[HSE06@PBE] (10-10) 2H-AlP surface, 10.0 Å thick layer: E_vac − E_CBM = 3.54 eV
[SCAN] (101) H4Li2Pd surface (I4/mmm), 11.0 Å thick layer: E_vac − E_CBM = 3.64 eV
[rSCAN] (001) rock-salt AgCl surface (Fm-3m), 10.9 Å thick layer: E_vac − E_CBM = 4.09 eV; vs expt.: AgCl (Fm-3m): electron affinity = 3 eV
[PBE+D3(BJ)] 1T-PtSe2 (P-3m1), two-dimensional structure, layer count 1: E_vac − E_CBM = 4.32 eV
[r²SCAN+D3(BJ)] (110) ordered Sn0.5Si0.5O2 surface (C2221), 10.2 Å thick layer: E_vac − E_CBM = 5.76 eV
[r²SCAN] (110) ordered PbS0.5Se0.5 surface (P4/mmm), 12.2 Å thick layer: E_vac − E_CBM = 3.20 eV
[LDA] (100) tetragonal F2HK surface, 5.5 Å thick layer: E_vac − E_CBM = 1.72 eV
[GGA-PBEsol] C, P at a substitutional site (P_C) in a sheet, 1 of 32 replaced: E_vac − E_CBM = 4.30 eV
[HSE06@PBE] Ga3Se2S, sheet: E_vac − E_CBM = 3.34 eV
[HSE06] Tl2ClBr (R-3m), (11-20) surface, 6.8 Å film: E_vac − E_CBM = 3.12 eV
[GGA-PBE] (110) O2Si surface (I-4), 18.8 Å thick layer: E_vac − E_CBM = 4.26 eV; vs expt.: O2Si (phase not stated): electron affinity = 0.9 eV
[LDA] IInTe, two-dimensional structure: E_vac − E_CBM = 4.44 eV